First-principles data

## reaction TiCpCl3* + Si* → TiCpCl2* + SiCl* on Si-terminated TiSi(210) (axes b < c < a)
harmonic transition-state theory on RPBE//rev-vdW-DF2 results
remark: the saddle is only one stage's, and another may be higher; DFT didn't follow the whole path
200 °C forward rate constant per site at unit coverages, log10(k/s⁻¹): 6.5
300 °C forward rate constant per site at unit coverages, log10(k/s⁻¹): 7.5
400 °C forward rate constant per site at unit coverages, log10(k/s⁻¹): 8.2
log10 of the backward rate constant in site⁻¹ s⁻¹ at 300 °C and unit coverages: 5.9

## reaction Hf(MeCp)(CH3)* → Hf(CH3)* + (MeCp)* on Hf/N-terminated HfN(100)
harmonic transition-state theory on rev-vdW-DF2 results
remark: this method missed its lab check on barriers; DFT didn't follow the whole path
decadic logarithm of the forward rate coefficient in s⁻¹ at 200 °C: -4.9
decadic logarithm of the forward rate coefficient in s⁻¹ at 300 °C: -1.9
decadic logarithm of the forward rate coefficient in s⁻¹ at 400 °C: 0.3
log10 of the backward rate constant in site⁻¹ s⁻¹ at 300 °C and unit coverages: 8.8

## reaction Ir(hfac)(CO)2* + H* → Ir(CO)2* + Hhfac* on Ir(211), Hhfac: hexafluoroacetylacetone (enol), hfac: hexafluoroacetylacetonate
harmonic transition-state theory on r²SCAN+rVV10//rev-vdW-DF2 results
remark: the same calculation in rev-vdW-DF2 missed its lab check on barriers; the path may rise further; only an estimate, as no saddle converged
200 °C forward rate constant per site at unit coverages, log10(k/s⁻¹): -1.4
300 °C forward rate constant per site at unit coverages, log10(k/s⁻¹): 1.2
400 °C forward rate constant per site at unit coverages, log10(k/s⁻¹): 3.1
log10 of the backward rate constant in site⁻¹ s⁻¹ at 300 °C and unit coverages: -0.6

## the reaction Si2Cl6* → 2 SiCl3* on Ni/Si-terminated NiSi(111) precovered with 1.9 dmap per nm², 1.54 nm² cell, dmap: 1-dimethylamino-2-propoxide
harmonic transition-state theory on rev-vdW-DF2 results
remark: this method missed its lab check on clean surfaces' barriers; the layer has a lower arrangement that the search missed; only an estimate, as no saddle converged; may be too fast, as any rise to the separated fragments isn't counted
decadic logarithm of the forward rate coefficient in s⁻¹ at 200 °C: 0.2
decadic logarithm of the forward rate coefficient in s⁻¹ at 300 °C: 2.7
decadic logarithm of the forward rate coefficient in s⁻¹ at 400 °C: 4.4
log10 of the probability of reaction per impinging gas molecule at 300 °C, provided the layer does not block it: -9.8

## dissociation of Ta(CH3)2* into Ta(CH2)(CH3)* and H* on N-terminated ε-TaN(10-11)
harmonic transition-state theory on optB88-vdW//rev-vdW-DF2 results
remark: the same calculation in rev-vdW-DF2 missed its lab check on barriers
decadic logarithm of the forward rate coefficient in s⁻¹ at 200 °C: 9.4
decadic logarithm of the forward rate coefficient in s⁻¹ at 300 °C: 10.1
decadic logarithm of the forward rate coefficient in s⁻¹ at 400 °C: 10.6
log10 of the backward rate constant in site⁻¹ s⁻¹ at 300 °C and unit coverages: 4.2

## the reaction Co(CO)3(NO)* → Co(CO)3* + NO* on Al/Co-terminated CoAl(110) precovered with 4.4 CO per nm², 0.91 nm² cell
harmonic transition-state theory on r²SCAN+rVV10//rev-vdW-DF2 results
remark: the same calculation in rev-vdW-DF2 missed its lab check on clean surfaces' barriers; the saddle has no imaginary mode on a rigid slab; the slab's lower magnetic state isn't used; may be too fast, as any rise to the separated fragments isn't counted
decadic logarithm of the forward rate coefficient in s⁻¹ at 200 °C: 9.7
decadic logarithm of the forward rate coefficient in s⁻¹ at 300 °C: 10.3
decadic logarithm of the forward rate coefficient in s⁻¹ at 400 °C: 10.7
log10 of the probability of reaction per impinging gas molecule at 300 °C, provided the layer does not block it: 0.0

## Zr(CH3)I3* + H* → ZrI3* + CH4* step on Al-terminated ZrAl3(110) with the D0₂₃ structure
harmonic transition-state theory on rev-vdW-DF2 results
remark: this method missed its lab check on barriers
200 °C forward rate constant per site at unit coverages, log10(k/s⁻¹): 3.6
300 °C forward rate constant per site at unit coverages, log10(k/s⁻¹): 5.3
400 °C forward rate constant per site at unit coverages, log10(k/s⁻¹): 6.5
log10 of the backward rate constant in site⁻¹ s⁻¹ at 300 °C and unit coverages: 4.2

## aluminum-assisted abstraction MoOCl4* + Al* → MoOCl3* + AlCl* on Mo(321) precovered with 5.4 Al per nm², in-plane cell area 1.11 nm²
harmonic transition-state theory on rev-vdW-DF2 results
remark: this method missed its lab check on clean surfaces' barriers; an adsorbed state may be short-lived; it may split as it lands; only an estimate, as no saddle converged; may be too fast, as any rise to the separated fragments isn't counted
200 °C forward rate constant per site at unit coverages, log10(k/s⁻¹): 8.1
300 °C forward rate constant per site at unit coverages, log10(k/s⁻¹): 8.9
400 °C forward rate constant per site at unit coverages, log10(k/s⁻¹): 9.5

## reaction CH2C(CH2)NC* → CH2CCH2* + CN* on Ni-terminated δ-Ni2Si(100) (axes b < a < c) precovered with 7.6 Si per nm², in-plane cell area 1.05 nm²
harmonic transition-state theory on r²SCAN+rVV10//rev-vdW-DF2 results
remark: the same calculation in rev-vdW-DF2 missed its lab check on clean surfaces' barriers; the barrier may be too high, as the path starts above the reactants' lowest state
decadic logarithm of the forward rate coefficient in s⁻¹ at 200 °C: 1.0
decadic logarithm of the forward rate coefficient in s⁻¹ at 300 °C: 3.2
decadic logarithm of the forward rate coefficient in s⁻¹ at 400 °C: 4.8
log10 of the backward rate constant in site⁻¹ s⁻¹ at 300 °C and unit coverages: 2.4

## Al(CH3)3Cl(ads) → Al(CH3)3(ads) + Cl(ads) on Al3Ta(110) (Al termination, C precoverage 8.6 nm⁻²), in-plane cell area 1.4 nm²
harmonic transition-state theory on r²SCAN+rVV10//rev-vdW-DF2 results
remark: the same calculation in rev-vdW-DF2 missed its lab check on clean surfaces' barriers; the surface itself rearranges; the layer rearranges into a lower form than its reference; the layer has a lower arrangement that the search missed; counts from the reactant's rearranged layer; may include a further rebuilding of the surface
decadic logarithm of the forward rate coefficient in s⁻¹ at 200 °C: 8.3
decadic logarithm of the forward rate coefficient in s⁻¹ at 300 °C: 9.3
decadic logarithm of the forward rate coefficient in s⁻¹ at 400 °C: 10.0

## the reaction CHCCCC* → CHCCC* + C* on Al/Ru-terminated RuAl(110)
harmonic transition-state theory on r²SCAN+rVV10//rev-vdW-DF2 results
remark: the same calculation in rev-vdW-DF2 missed its lab check on barriers; the slab's lower magnetic state isn't used
decadic logarithm of the forward rate coefficient in s⁻¹ at 200 °C: 2.5
decadic logarithm of the forward rate coefficient in s⁻¹ at 300 °C: 4.4
decadic logarithm of the forward rate coefficient in s⁻¹ at 400 °C: 5.8
log10 of the backward rate constant in site⁻¹ s⁻¹ at 300 °C and unit coverages: -0.9

## HCN* → CH* + N* on Si-terminated TaSi2(10-12) with 7.9 Si/nm² preadsorbed, in-plane cell area 1.53 nm²
harmonic transition-state theory on RPBE//rev-vdW-DF2 results
decadic logarithm of the forward rate coefficient in s⁻¹ at 200 °C: 0.7
decadic logarithm of the forward rate coefficient in s⁻¹ at 300 °C: 2.9
decadic logarithm of the forward rate coefficient in s⁻¹ at 400 °C: 4.4
log10 of the reactive sticking probability at 300 °C: -8.2

## reaction Mo(N(CH3)2)* → Mo* + N(CH3)2* on Mo/Si-terminated tetragonal MoSi2(110)
harmonic transition-state theory on r²SCAN+rVV10//rev-vdW-DF2 results
remark: the same calculation in rev-vdW-DF2 missed its lab check on barriers
decadic logarithm of the forward rate coefficient in s⁻¹ at 200 °C: 0.9
decadic logarithm of the forward rate coefficient in s⁻¹ at 300 °C: 2.8
decadic logarithm of the forward rate coefficient in s⁻¹ at 400 °C: 4.2
log10 of the backward rate constant in site⁻¹ s⁻¹ at 300 °C and unit coverages: 9.4

## reaction RhCp(CO)2* → RhCp(CO)* + CO* on Rh(111) precovered with 5.7 CO per nm², in-plane cell area 1.57 nm²
harmonic transition-state theory on optB88-vdW//rev-vdW-DF2 results
remark: the same calculation in rev-vdW-DF2 missed its lab check on clean surfaces' barriers; may be too fast, as any rise to the separated fragments isn't counted
decadic logarithm of the forward rate coefficient in s⁻¹ at 200 °C: 12.4
decadic logarithm of the forward rate coefficient in s⁻¹ at 300 °C: 12.4
decadic logarithm of the forward rate coefficient in s⁻¹ at 400 °C: 12.5
log10 of the probability of reaction per impinging gas molecule at 300 °C, provided the layer does not block it: 0.0

## CH3CH2OH* → CH3CHOH* + H* on Cp-precovered Ru(0001) (1.9 Cp/nm²), in-plane cell area 1.59 nm²
harmonic transition-state theory on r²SCAN+rVV10//rev-vdW-DF2 results
remark: the same calculation in rev-vdW-DF2 missed its lab check on clean surfaces' barriers
decadic logarithm of the forward rate coefficient in s⁻¹ at 200 °C: 6.4
decadic logarithm of the forward rate coefficient in s⁻¹ at 300 °C: 7.5
decadic logarithm of the forward rate coefficient in s⁻¹ at 400 °C: 8.2
log10 of the backward rate constant in site⁻¹ s⁻¹ at 300 °C and unit coverages: 5.4

## decomposition of CH2CH* into C2H2* and H* over Si/Ti-terminated TiSi2(131) in the C54 phase (lattice constants ordered a < b < c)
harmonic transition-state theory on rev-vdW-DF2 results
remark: this method missed its lab check on barriers
decadic logarithm of the forward rate coefficient in s⁻¹ at 200 °C: 6.6
decadic logarithm of the forward rate coefficient in s⁻¹ at 300 °C: 7.7
decadic logarithm of the forward rate coefficient in s⁻¹ at 400 °C: 8.5
log10 of the backward rate constant in site⁻¹ s⁻¹ at 300 °C and unit coverages: 8.4